According to r2SCAN, tetragonal GaMg4Y5 (P4/mmm) has a 4d orbital population per Y atom (occupied states) of 2.4, an occupied Y 4d band centre relative to E_F of -1.21 eV, a 4s orbital population per Ga atom (occupied states) of 1.2, an occupied Ga 4s band centre relative to E_F of -6.29 eV, a 4p orbital population per Ga atom (occupied states) of 2.5 and an occupied Ga 4p band centre relative to E_F of -1.86 eV.

At the r2SCAN level, tetragonal ZnAuRhNb (P4mm) shows a 3d orbital population per Zn atom (occupied states) of 10 and an occupied Zn 3d band centre relative to E_F of -7.45 eV.

According to r2SCAN, trigonal ZrAg2F8 (P-3m1) has a 4d orbital population per Ag atom (occupied states) of 9.3, an occupied Ag 4d band centre relative to the VBM of -1.83 eV, a 4d orbital population per Zr atom (occupied states) of 1.5, an occupied Zr 4d band centre relative to the VBM of -3.68 eV, a 2p orbital population per F atom (occupied states) of 5.6 and an occupied F 2p band centre relative to the VBM of -2.60 eV.

According to r2SCAN, monoclinic Au6Ag2Pd (C2/m) has a 4d orbital population per Pd atom (occupied states) of 9.5, an occupied Pd 4d band centre relative to E_F of -2.16 eV, a 4d orbital population per Ag atom (occupied states) of 9.9, an occupied Ag 4d band centre relative to E_F of -4.53 eV, a 5d orbital population per Au atom (occupied states) of 9.8 and an occupied Au 5d band centre relative to E_F of -4.18 eV.

According to r2SCAN, trigonal Ca6N3HCl2 (P-3m1) has a 2p orbital population per N atom (occupied states) of 4.9, an occupied N 2p band centre relative to the VBM of -0.41 eV, a 1s orbital population per H atom (occupied states) of 1.6, an occupied H 1s band centre relative to the VBM of -3.05 eV, a 3p orbital population per Cl atom (occupied states) of 5.8 and an occupied Cl 3p band centre relative to the VBM of -4.72 eV.

At the r2SCAN level, tetragonal Ga2Pt9Nb (P4/mmm) shows a 4p orbital population per Ga atom (occupied states) of 2.1 and an occupied Ga 4p band centre relative to E_F of -5.01 eV.

At the r2SCAN level, monoclinic AlInAu2Zr2 (Pm) shows a 4d orbital population per Zr atom (occupied states) of 3.0, an occupied Zr 4d band centre relative to the VBM of -1.85 eV, a 5d orbital population per Au atom (occupied states) of 9.4, an occupied Au 5d band centre relative to the VBM of -5.35 eV, a 5s orbital population per In atom (occupied states) of 1.2 and an occupied In 5s band centre relative to the VBM of -5.54 eV.

At the r2SCAN level, orthorhombic La6Ge2Si (Immm) shows a 5d orbital population per La atom (occupied states) of 2.2, an occupied La 5d band centre relative to E_F of -1.49 eV, a 4f orbital population per La atom (occupied states) of 0.1, an occupied La 4f band centre relative to E_F of -1.21 eV, a 4s orbital population per Ge atom (occupied states) of 1.3 and an occupied Ge 4s band centre relative to E_F of -8.19 eV.

At the r²SCAN+rVV10 level, orthorhombic C2H2CdIN3S (Pbcn) shows a 4d orbital population per Cd atom (occupied states) of 10, an occupied Cd 4d band centre relative to the VBM of -7.41 eV, a 2p orbital population per C atom (occupied states) of 2.3, an occupied C 2p band centre relative to the VBM of -6.18 eV, a 2p orbital population per N atom (occupied states) of 3.6 and an occupied N 2p band centre relative to the VBM of -5.72 eV.

At the r²SCAN+rVV10 level, Ag2HgSiSe4 (I-42m) shows a 4d orbital population per Ag atom (occupied states) of 9.8, an occupied Ag 4d band centre relative to the VBM of -3.40 eV, a 5d orbital population per Hg atom (occupied states) of 10, an occupied Hg 5d band centre relative to the VBM of -6.89 eV, a 3p orbital population per Si atom (occupied states) of 2.2 and a 4p orbital population per Se atom (occupied states) of 4.7.

According to r²SCAN+rVV10, triclinic C12H10N2S6 (P-1) has a 2p orbital population per C atom (occupied states) of 2.6, an occupied C 2p band centre relative to the VBM of -6.16 eV, a 1s orbital population per H atom (occupied states) of 0.7, an occupied H 1s band centre relative to the VBM of -6.13 eV, a 2p orbital population per N atom (occupied states) of 3.4 and an occupied N 2p band centre relative to the VBM of -5.21 eV.

At the r2SCAN level, orthorhombic RhLa2Ge3 (Fmmm) shows a 4s orbital population per Ge atom (occupied states) of 1.3, an occupied Ge 4s band centre relative to E_F of -8.83 eV, a 4p orbital population per Ge atom (occupied states) of 2.8 and an occupied Ge 4p band centre relative to E_F of -2.89 eV.

At the r²SCAN+rVV10 level, monoclinic PaAg2Tl3Se6 (C2/m) shows a 5f orbital population per Pa atom (occupied states) of 1.7, an occupied Pa 5f band centre relative to E_F of -1.23 eV, a 4p orbital population per Se atom (occupied states) of 4.4 and an occupied Se 4p band centre relative to E_F of -2.43 eV.

According to r2SCAN, tetragonal Ru5Hf2B2As (P4/mbm) has a 4s orbital population per As atom (occupied states) of 1.5, an occupied As 4s band centre relative to E_F of -12.72 eV, a 4p orbital population per As atom (occupied states) of 3.4 and an occupied As 4p band centre relative to E_F of -5.16 eV.

According to r2SCAN, trigonal Cr2GaAgO8 (P-3) has a 3d orbital population per Cr atom (occupied states) of 3.9, an occupied Cr 3d band centre relative to the VBM of -4.44 eV, a 2p orbital population per O atom (occupied states) of 4.7 and an occupied O 2p band centre relative to the VBM of -3.02 eV.

According to r2SCAN, orthorhombic Cr2C (Pnma) has a 3d orbital population per Cr atom (occupied states) of 5.0, an occupied Cr 3d band centre relative to E_F of -2.55 eV, a 2p orbital population per C atom (occupied states) of 3.3 and an occupied C 2p band centre relative to E_F of -5.03 eV.